First-principles data

Formula, Space group, Method, Volume-specific absorption cross-section σ_abs/V of a small sphere in H₂O (400–700 nm) [μm²/μm³], Volume-specific absorption cross-section σ_abs/V of a small sphere in H₂O (700–1350 nm) [μm²/μm³]
AlGa8, No. 139, r2SCAN, 2.1, 0.46